{"compound": "InGaZnO4 in the amorphous phase", "system": "O atom (of a hydroxyl; neighbours Ga at 1.86 Å (which has 5 O), In at 2.14 Å (5 O); H at 0.982 Å; 0.98 Å from the defect) at interstitial H (charge -1; as a hydroxyl; nearest metals Ga at 2.3 Å, In at 2.8 Å, In at 2.9 Å, In at 3.2 Å and In at 3.3 Å)", "method": "r2SCAN", "remark": "not checked against measurements; a learned potential made the glass; it may ionize in a larger cell; metals trap two of the electrons, and in HSE06 such forms are almost never as stable as charge +1; without the cell's charged background, about 0.2 eV higher per unit of positive charge; with the core hole its sign may differ", "O 1s binding energy shift in the initial-state approximation, relative to the O mean in the pristine film [eV]": 0.50, "initial-state ΔBE(O 1s) vs. the same atom without the defect [eV]": 0.51}